* MoScBaRbO6(1 0 0) [F-43m, cubic]: r²SCAN ionization potential 4.13 eV
* TiZnTeO6 [P312, trigonal]: r²SCAN bulk modulus 144 GPa